DFT results

## non-crystalline In-Ga oxide of metal composition In:Ga = 2:1, Ga atom (bonded to 5 O; 3.71 Å from the defect) at interstitial H (charge -1; as H on metal; nearest metals In at 1.8 Å, In at 1.9 Å, In at 2.9 Å, In at 3.0 Å and Ga at 3.7 Å)
LAK on r2SCAN geometries results
remark: such values missed their lab check; a learned potential made the glass; usually not the lowest form at this charge
gallium-71 quadrupolar coupling C_Q: 24.2 MHz

## bare 4H-SiC(11-20), recoil ejection of Si from the surface, Si recoil perpendicular to and away from the surface, site 0.23 Å below the outermost atom, 3 Si–C surface bonds, cell area 1.07 nm², 0 K
HSE06 on r2SCAN geometries results
remark: not checked against measurements
neutral Si removal energy at frozen geometry: 11.39 eV

## H-passivated Ge(100)-(2×1), each dimer atom bonded to one H, reaction Ge-H* + InMe3 → Ge-Me* + InHMe2 (ligand's swap with surface hydrogen), 1.28 nm² slab cell
transition-state theory on HSE06-D3(BJ)//r2SCAN+rVV10 results
remark: not checked against measurements
log10 of the rate in s⁻¹ per unoccupied site for gas-phase reactant at 1 Torr crossing the barrier at 100 °C: -8.8
log10 of the rate in s⁻¹ per unoccupied site for gas-phase reactant at 1 Torr crossing the barrier at 200 °C: -7.0
log10 of the rate in s⁻¹ per unoccupied site for gas-phase reactant at 1 Torr crossing the barrier at 300 °C: -5.8
log10 of the rate in s⁻¹ per unoccupied site for gas-phase reactant at 1 Torr crossing the barrier at 400 °C: -4.9
common logarithm of the rate constant in s⁻¹ for the adsorbed reactant to cross the barrier at 100 °C: -4.7
common logarithm of the rate constant in s⁻¹ for the adsorbed reactant to cross the barrier at 200 °C: -1.0

## hydroxylated wurtzite ZnO(101̄0) with 3.0 on-top OH, 3.0 μ-OH and 3.0 H₂O per square nanometre, surface O atom (bonded to H and Zn, and to Zr of the adsorbate; donating an H bond to O; level with the adsorbate-free surface's top heavy atom) beside the adsorbed product of the step O-H* + Zr(NMe2)4 → O-Zr(NMe2)3* + HNMe2, at a coverage of 0.75/nm²
r2SCAN on r2SCAN+rVV10 geometries results
remark: the product may have lower forms
initial-state Bader charge of O (no core hole): -1.34 e
Q_Bader of O (final state, incl. core-hole charge): -0.85 e

## orthorhombic ZrSi₂ [No. 63], isolated [100] wire in vacuum, 0.42 nm in diameter,, one 3-atom ZrSi₂ unit per period, alternative magnetic configuration with atomic moments totaling 0.47 μB, the largest 0.45 μB
RPBE on rescaled r2SCAN geometries results
energy per 3-atom cell relative to the spin state with moments of up to 0.73 μB summing to 0.73 μB: 0.030 eV

## the gas-phase ligand exchange SnH2(CH3)2 + AlH3 → SnH3(CH3) + AlH2(CH3)
transition-state theory with Eckart tunneling on PBE0-D3(BJ)//ωB97X-D3(BJ) results
remark: not checked against measurements
log10 rate constant (cm3 molecule-1 s-1, 100 °C, high-P limit): -17.2
log10 rate constant (cm3 molecule-1 s-1, 200 °C, high-P limit): -16.5
log10 rate constant (cm3 molecule-1 s-1, 300 °C, high-P limit): -16.0
log10 rate constant (cm3 molecule-1 s-1, 400 °C, high-P limit): -15.6

## surface reaction CpAl(N(CH₃)₂)2(ads) → Al(N(CH₃)₂)2(ads) + Cp(ads) on Al/Ir-terminated IrAl(110)
rev-vdW-DF2 results
remark: this method missed its lab check; an adsorbate's ring lies on the surface, and has nearly left its metal; the barrier may be too low, as DFT didn't follow the whole path
barrier height from the adsorbed reactant to the transition state: 0.51 eV

## Sn_2 on fully CH₃-terminated Si(111) (one CH₃ on each top Si atom), energetically best arrangement flat on the substrate
r2SCAN+rVV10 results
minimum intra-cluster Sn-Sn bond length: 2.76 Å
shortest bond length to surface H: 3.05 Å
Q_Bader of the cluster: 0.04 e
cluster net spin magnetic moment from Hirshfeld analysis: 1.8 μB
energy to detach the cluster from the support with its shape held frozen (positive if bound): 0.31 eV

## V_O at the 180° (010) DW in polar o-phase HfO₂ (Pca2_1), defect of charge +1 at the 4-coordinated O site (0.25, 0.25, 0.25) in paraelectric parent coordinates, one per 53 Å² of wall, tetragonal pattern unreversed, polar layers unshifted, oxygen staying within its cation tetrahedron as the wall advances
LDA on r2SCAN+rVV10 geometries results
remark: not checked against measurements; uncorrected for its images' field, which can attract the wall; may be far too low, as this method favours a form midway through the step
E_a for the wall step through the defect, easier direction: 0.039 eV
barrier to the wall stepping through the defect in the less favorable direction: 0.418 eV

## hexagonal La₂O₃(0001), originally bare, after O-to-Br substitution of 3.3 O per nm² at 2 Br per replaced O, reaction O(surface) + 2 HBr(g) → 2 Br(surface) + H2O(g), lateral cell area of 1.20 nm²
r2SCAN+rVV10 results
remark: not checked against measurements; a rebuilt layer, which a real surface needn't reach
ΔE_r averaged over coverage from 0 to this value: -3.06 eV
coverage-averaged reaction energy, 1.7 nm⁻² → this coverage: -3.26 eV

## ZrHfO₄ [No. 7], (Sr(Hf)–V(O)) defect complex, polar orthorhombic phase, Hf and Zr in alternate (001) planes, charge -2, on the O site with 2 Hf at 2.04 to 2.13 Å and 1 Zr at 2.17 Å, atom: O with 2 Zr at 2.08 to 2.22 Å, 1 Hf at 2.12 Å and 1 Sr at 2.52 Å, 2.5 Å from the defect
DFT (r2SCAN) results
remark: the vacancy's electrons may be shared out unevenly
ground-state partial charge on oxygen from Bader analysis: -1.34 e
change in O Bader charge relative to the perfect crystal: 0.00 e

## Si0.5Ge0.5(100)-(2×1), with one Cl on each dimer atom, etch step (*Si)GeCl3 + Cl(g) → *Si• + GeCl4(g) (Cl• breaking the last Ge-Si back bond, from the Ge side; once the site has reacted with 2 Cl2), at a site where one Ge atom starts bonded to Cl at 2.17, Cl at 2.18, Cl at 2.19, Si at 2.53 Å, 1.22 nm² cell
HSE06-D3(BJ)//r2SCAN+rVV10 with a ωB97M-V cluster correction results
remark: not checked against measurements; includes the strain of a crowded layer; one random arrangement of the alloy; without the halogen atom's spin-orbit coupling
pre-reaction adsorption energy, negative for a bound state: -0.20 eV
energy of reaction between the separated reactants and the separated products: -3.51 eV
reaction energy before product desorption, relative to the separated reactants: -3.92 eV

## amorphous SiO₂ surface with an F coverage of 4.1 nm⁻², ligand transfer F* + HI → I* + HF, which hands I to a top Si atom (originally bonded to 3 O and 1 F), lateral cell area of 1.45 nm²
r2SCAN+rVV10 results
remark: one patch of a glass that a learned potential made; the surface is metastable, as it has a lower form
iodine-silicon distance in the transition-state geometry, for the bond that forms: 2.83 Å
hydrogen-fluorine distance in the transition-state geometry, for the bond that forms: 1.06 Å
interatomic H-I distance in the activated complex (bond cleaved by the reaction): 2.00 Å
interatomic F-Si distance in the activated complex (bond cleaved by the reaction): 1.86 Å
lower bound on ν‡, the imaginary frequency at the saddle point: 211 1/cm

## IrO(chd) adsorbed on Ir(100), chd: 1,3-cyclohexadiene
rev-vdW-DF2 results
shortest Ir(adsorbate)–Ir(surface) bond length: 2.52 Å
shortest interfacial C–Ir bond, adsorbate C to surface Ir: 2.16 Å
shortest interfacial O–Ir bond, adsorbate O to surface Ir: 1.97 Å
longest Ir-C bond length in the adsorbate: 2.17 Å
r_max(C–C), adsorbate-internal bonds: 1.53 Å
d_Ir–O of the adsorbed species: 1.88 Å

## the gas-phase protolysis MoI4 + HCOOH → Mo(HCOO)I3 + HI
PBE0-D3(BJ)//ωB97X-D3(BJ) results
remark: the same calculation in ωB97M-V missed its lab check on activation energies; the saddle lies below the separated products
enthalpy barrier at 298 K with respect to the free reactants on the triplet potential energy surface: 34.5 kJ mol⁻¹

## bond cleavage in adsorbed CH₃F yielding CH₃* + F* on the Mo/Si termination of tetragonal MoSi₂(110)
optB88-vdW//rev-vdW-DF2 results
remark: the same calculation in rev-vdW-DF2 missed its lab check
barrier height from the adsorbed reactant to the transition state: 0.83 eV
E_a,app (from the gas-phase reactant): 0.37 eV

## Ta(CH₃O)₄(NH₃)_ads → Ta(CH₃OH)(CH₃O)₃(NH₂)_ads on TaN(101̄1) (ε phase, N surface termination)
harmonic transition-state theory on rev-vdW-DF2 results
remark: this method missed its lab check on barriers
log10 of the forward rate coefficient in s⁻¹ at 200 °C: 3.4
log10 of the forward rate coefficient in s⁻¹ at 300 °C: 5.1
log10 of the forward rate coefficient in s⁻¹ at 400 °C: 6.4
log10 k_r (s⁻¹) for the reverse reaction at 300 °C: 8.5

## SiBrCH3 adsorbed on Sc/Si-terminated ScSi(010) (axes c < a < b)
RPBE//rev-vdW-DF2 results
remark: the same calculation in rev-vdW-DF2 missed its lab check; some starts fell apart, so it may be short-lived
formation energy referenced to gas-phase CH₄, SiH₄, HBr and H₂: 0.64 eV

## Nb4/Ta(110), lowest-energy isomer identified, without surface reaction
RPBE results
remark: the same calculation in r2SCAN+rVV10 missed its lab check
average adatom–adatom binding energy per atom of the cluster, isolated-adatom reference (positive = attractive): 0.57 eV
E_detach (one atom to an isolated adatom): 0.85 eV
energy per atom relative to the bulk metal: 0.37 eV
mean adsorption energy per atom relative to free atoms (positive = exothermic): 6.02 eV
E_frag (2 + 2 atoms, fragments adsorbed): 0.90 eV

## reaction Al(C2H5)3* → Al(C2H5)2* + C2H5* on Al-terminated γ-TiAl(110) precovered with 7.3 Br per nm², simulation cell of 1.37 nm² in the surface plane
rev-vdW-DF2 results
remark: this method missed its lab check on clean surfaces' barriers; the layer has a lower arrangement that the search missed; the saddle has no imaginary mode on a rigid slab; the surface itself rearranges; may include a further rebuilding of the surface; any barrier to entering the layer is left out; the saddle is mainly another motion than the bond's breaking
E_a,app (from the gas-phase reactant): -0.90 eV

## monoclinic Ga₂O₃, (Fe(Ga)–S(O)) defect complex, ground-state structure at each charge state q
DD-r2SCAN results
remark: the supercell may bias an open shell's anisotropy; not checked against measurements
formation energy shift per percent of tensile biaxial (001) strain, q = +2, at E_F = E_V: -125 meV/%
dE_f/dε (uniaxial stress ∥ [100], tensile ε > 0, q = +2, E_F = E_VBM): 23 meV/%

## SiH₃SiH₂* on CsCl-structured RuSi(110), Ru/Si-terminated, precovered with 8.2 Si nm⁻², simulation cell of 0.97 nm² in the surface plane
optB88-vdW//rev-vdW-DF2 results
remark: the same calculation in rev-vdW-DF2 missed its lab check on clean surfaces; the surface itself rearranges; an adsorbed state may be short-lived; a bond is so stretched that an adsorbate may be little more than its pieces; the clean surface was searched harder than the layer
adsorption energy penalty vs. the clean surface (positive = weaker binding): 1.29 eV

## adsorbed HCOO on Ru(0001) bearing 1.3 preadsorbed 1,5-cyclooctadiene (cod) molecules per nm², 1.59 nm² cell, cod: 1,5-cyclooctadiene
optB88-vdW//rev-vdW-DF2 results
remark: the same calculation in rev-vdW-DF2 missed its lab check on clean surfaces; the clean surface's cell may differ in width
adsorption energy penalty vs. the clean surface (positive = weaker binding): 0.02 eV

## GaN(101̄0) passivated with one NH₂ group on every outermost Ga and one H atom on every outermost N, band of the N-H stretch of weakly hydrogen-bonded NH bonded to Ga and Si (one mode per cell) at the reacting site after the step N-H* + SiMe3(NMe2) → N-SiMe3* + HNMe2, lateral cell size 1.0 nm²
rev-vdW-DF2 results
remark: the product may have lower forms
⟨d⟩ of the stretching bonds: 1.031 Å

## uncovered (110) face of molybdenum, surface Mo atom (bonded to H and 10 Mo; level with the adsorbate-free surface's top heavy atom; one of 2 alike) beside the adsorbed product of the step B2H6 → H* + B2H5* (B2H6 dissociates at its B-H bond), at a coverage of 0.89/nm²
RPBE ΔSCF on r2SCAN+rVV10 geometries results
remark: its lab check passed, but had no case like this; the product may have lower forms
Mo 3d5/2 core-level binding energy relative to E_F (calibrated against one experimental peak): 227.71 eV
ΔBE(Mo 3d5/2) vs. the substrate peak: -0.18 eV

## amorphous Ga-Zn oxide (Ga:Zn = 1:2), O atom (bonded to 1 Ga and 3 Zn at 1.92 to 2.07 Å), defect-free, quenched sample 6
LAK on r2SCAN geometries results
remark: such values missed their lab check; a learned potential made the glass
¹⁷O quadrupole coupling constant (C_Q): -2.05 MHz

## one Cl atom replacing one O atom in amorphous In-Ga-Zn oxide (In:Ga:Zn atomic ratio 1:3:6)
HSE06 (relaxed in HSE06) results
remark: a learned potential made the glass; not checked against measurements; a lower hop is often missed; one hop doesn't show how mobile it is; the sites that gave a value needn't be typical
std. dev. over sites of the minimum single-hop Cl migration energy, charge state +1: 0.90 eV

## zinc-blende GaP [No. 216], Sn(P), charge +1, spin 1, about C3v symmetry, nucleus: Sn with 4 Ga at 2.53 to 2.65 Å, part of the defect and with the most spin
PBEsol on HSE06 geometries results
remark: the ground state is unsure
site spin magnetisation (Voronoi-cell integration): 0.420 electrons

## cubic Mo₃Si [No. 223], lithium interstitial migration
optB86b-vdW on r2SCAN geometries results
remark: not checked against measurements
barrier to long-range 3D migration: 0.44 eV
solution energy at the highest saddle point, relative to bulk Li: 5.46 eV

## rearranged form of bare β-Si3N4(0001), one impact of a neutral 35 eV Ar atom, incident along the normal, aimed at a point 0.1 Å from the middle of the widest gap between the top atoms, on a line that passes 0.24 Å from N 1.7 Å below the top and 1.54 Å from Si 1.9 Å below the top, slab at 0 K, at the moment of the greatest force on the projectile
RPBE on r2SCAN geometries results
remark: not checked against measurements; one trajectory, not a mean
E_pot relative to the resting slab plus the isolated projectile: 12.97 eV

## zinc-blende CdTe [No. 216], Hᵢ, total magnetization (μB): 1 for q = 0, 0 for q = -1
DD-r2SCAN results
remark: one charge is never the lowest (negative U); one vibration describes it poorly; from an extrapolated curve; such values missed their lab check
Huang–Rhys S of the final charge state -1 after a vertical transition at the geometry of charge state 0: 110

## corundum (Al₂O₃), (Y(Al)–Zn(Al)) defect complex, charge +2, spin 3/2, about C1 symmetry, nucleus: O with 2 Al at 1.89 to 1.90 Å, 1 Zn at 2.05 Å and 1 Y at 2.12 Å, 2.61 Å from the atom with the most spin
DD-PBE0 on HSE06 geometries results
remark: the ground state is unsure; the sign means little, as η is near 1
¹⁷O NQCC: 3.38 MHz